Task: estimate the PBE0-D3(BJ) on r2SCAN+rVV10 geometries result for one Ne atom in a-SiO₂ (at one cell's lowest site, centred 3.02 Å from the nearest atom of the undisturbed glass, closest contact Ne to O 3.04 Å) (remark: not checked against measurements; a learned potential made the glass).
Answer: solution energy E_sol (gas-phase reference, negative = bound) -0.09 eV